Computed values

Q: What does r2SCAN meta-GGA give for interstitial N near the interface of SiO2 on Si3N4 (1.2 Å into the amorphous SiO2 from interface 1, bonded to 1 N at charge +3, bonded to 3 Si at charge -3) (remark: one site in one model; the defect moves or rebonds away from this site; its depth differs with its charge; the same calculation in HSE06 missed its lab check)?
A: The E_t − E_v (+1/0), a-Si3N4 is 0.05 eV and the E_t − E_v (0/-1), a-Si3N4 is 0.84 eV.